* trigonal GaAlNP in P3m1, +4.5% uniaxial deformation along [0001]: r2SCAN meta-GGA energy relative to the unstrained cell 23.02 meV/atom, uniaxial stress, positive in tension 10.76 GPa
* SrCaTi2SnO8 in Cm: HSE06 hybrid DFT volume 13.4 Å³/atom
* hexagonal TaMo₂C₃ in P-6m2: PBEsol+SOC density of states within about 0.4 eV of the Fermi level 0.396 states/eV per atom
* monoclinic K₂HfF₄BrCl in Cm, at p = 6 GPa: DFT (PBEsol) (remark: without LO-TO splitting) highest zone-center phonon 585 cm-1
* orthorhombic Rb₂PtSe₂ in Immm: HSE06 hybrid DFT calculated band gap 2.05 eV
* ZrCo2P2 in P-3m1: r2SCAN meta-GGA lattice constant a 3.644 Å, lattice constant c 6.049 Å, density 6.471 g/cm³, mean distance to the nearest neighbour 2.274 Å, shortest distance from Co to its first shell of neighbours 2.172 Å, longest distance from Co to its first shell of neighbours 2.189 Å
* trigonal InAl₃P₃As in P3m1, constrained to the InAl₃P₃Sb lattice: DFT-LDA calculated smallest direct gap 1.401 eV
* orthorhombic CdPb₂S₃ in Immm, +1.6% isotropic strain within the (001) plane: DFT (PBEsol) energy relative to the unstrained cell 4.176 meV/atom, mean in-plane stress, positive in tension 1.737 GPa